Mn4Pd3Pt (P4/mmm) / AM05 (remark: not the ground state) / net moment: 2.2 μB per atom
YTiIrZn (#216) / HSE06 / density of states within about 0.2 eV of the Fermi level: 0.372 states/eV per atom / mean Fermi velocity: 3.555 10⁵ m/s
Ga<sub>7</sub>P<sub>2</sub>N<sub>2</sub>Sb<sub>3</sub> (#160) / PBEsol / lowest optical phonon at the zone centre (negative if imaginary): 27.53 cm⁻¹
NbSi (#198) / MACE-MPA-0 (machine-learned potential) / energy of formation: -0.5 eV per atom